* ScPtAgZn (space group F-43m), (110) surface plane, 11.3 Å thick: HSE06 hybrid DFT (remark: doubtful: it includes the strain energy of another functional's geometry) surface energy 1.06 J/m2
* ScF3 (space group R-3c), neutral F interstitial, 32-atom cell: DFT (PBEsol) net spin moment of the cell 1 μB, largest spin moment on one atom 0.455 μB
* Zr4MnRh3 (space group P4/mmm), (110) surface plane, 9.1 Å thick: r2SCAN meta-GGA mean distance to the nearest neighbour 2.661 Å, distance between the film's outermost nuclei 7.143 Å, shortest distance between two atoms 2.506 Å
* KNa2SbCl6 (space group R3), neutral K interstitial, 30-atom cell, from the pure elements: HSE06 hybrid DFT (remark: doubtful: it includes the strain energy of another functional's geometry) formation energy -0.50 eV
* Co (space group Fm-3m), (111) surface, 18.0 Å film: MEAM (force field) surface energy 2.09 J/m2 [measured: Co (Fm-3m): mean surface energy 2.282 J/m² (high temperature, near melting point)]
* MnCl2Br2 (space group P-1), Bi substituting for Mn, site fraction 1/6: HSE06 hybrid DFT (remark: doubtful) calculated widest gap near the Fermi level 0.978 eV, calculated gap between filled and empty levels 0.978 eV
* LaAg3Sb2 (space group P-3m1), (10-10) surface, 12.0 Å film: HISS (remark: doubtful: it includes the strain energy of another functional's geometry) surface energy 0.80 J/m2
* Hf5CuZn4 (space group P4/mmm), (101) surface plane, 9.5 Å thick: vdW-DF3-opt2 work function 4.30 eV
* AuAl (space group Pnma), Zn substituting for Al, 12.5% Zn-doped: HISS density of states within about 0.4 eV of the Fermi level 0.189 states/eV per atom
* SrLaSi4 (space group I-4m2): DFT (PBEsol) formation energy -0.59 eV/atom
* GdSI, Bi substituting for S in a sheet, site fraction 1/12: DFT (PBEsol) electron affinity 5.46 eV
* Pd2Ga2Al (space group P-3m1), (0001) surface plane, 10.3 Å thick: rev-vdW-DF2 work function 4.47 eV
* InSiTe3 (space group P-31m): r2SCAN+rVV10 bulk modulus 27 GPa
* Ti4GeN3 (space group P63/mmc), In substituting for Ge, 25% In: optB86b-vdW density of states within about 0.4 eV of the Fermi level 0.440 states/eV per atom
* Ta3WCu4Al4 (space group Cm): HSE06 hybrid DFT bulk modulus 185 GPa
* β-MoGe2, Pb substituting for Ge, site fraction 1/18: OFR2 (remark: doubtful: it includes the strain energy of another functional's geometry) substitution energy 1.95 eV
* W7Co6 (space group R-3m), (10-11) surface plane, 12.2 Å thick: HSE06 hybrid DFT density of states within about 0.2 eV of the Fermi level 0.564 states/eV per atom
* WGe2 (space group Pnma), (100) surface plane, 12.7 Å thick: r2SCAN meta-GGA density of states within about 0.2 eV of the Fermi level 0.491 states/eV per atom
* InTeS (space group Cmcm), P substituting for Te, site fraction 1/12: DFT (PBEsol) substitution energy 0.35 eV
* La2Ni (space group C2/m): BLYP density of states within about 0.2 eV of the Fermi level 1.203 states/eV per atom
* Zn6S5Se (space group P31m), neutral Zn monovacancy (site 1 of 3), 36 atoms per supercell, pure elements as reference: r2SCAN+D4 formation energy 4.57 eV
* AuCoS2 (space group R-3m), Mn substituting for Co, site fraction 1/7: r2SCAN meta-GGA net spin moment of the cell 3.999 μB, largest spin moment on one atom 3.653 μB
* Y2TaPt9 (space group P4/mmm), neutral Pt monovacancy (site 2 of 4), 24 atoms per supercell, pure elements as reference: r2SCAN meta-GGA formation energy 1.47 eV
* LaNiGeN (space group P4/nmm): MACE-MPA-0 (machine-learned potential) (remark: without LO-TO splitting) highest zone-center phonon 468 cm-1